Computed values

## Cl on O's site in amorphous In-Ga-Zn oxide (In:Ga:Zn = 2:3:1), at an O site originally bonded to Ga at 1.88 Å, Ga at 2.02 Å, Zn at 2.12 Å, In at 2.22 Å
DD-PBE0 results
remark: a learned potential made the glass; not checked against measurements; one site in one model; one of its charges may have a lower form; includes a lasting rearrangement of the glass
charge-state transition level (+/−) under the CBM: -0.41 eV

## amorphous indium tin zinc oxide (In:Sn:Zn = 4:1:1 in atomic ratio) with interstitial hydrogen, 150-atom supercell, sample 4
r2SCAN results
remark: a learned potential made the glass; not checked against measurements; the RPA puts such levels lower in energy
(+1/-1) transition level below the conduction band minimum (most stable site for each charge state, hydride only for charge -1): -1.50 eV

## interstitial O2 molecule in a-InZnO with In:Zn = 1:2, mean over sites beside voids
HSE06 results
remark: a learned potential made the glass; not checked against measurements, and a related check on crystals missed
charge-state transition level (0/2−) under the CBM: 0.63 eV
charge-state transition level (0/−) under the CBM: 0.89 eV

## O interstitial in amorphous InGaZnO4, at a site where it rests at charge 0 as a peroxide ion, with O bonded to Ga at 1.87 Å, Zn at 2.24 Å, and O bonded to Zn at 2.02 Å, Zn at 2.17 Å, In at 2.31 Å
HISS results
remark: a learned potential made the glass; not checked against measurements, and a related check on crystals missed; a single hole may be bound too weakly; one site in one model
charge-state transition level (−/2−) under the CBM: 1.78 eV
charge-state transition level (−/2−) referenced to the VBM: 1.77 eV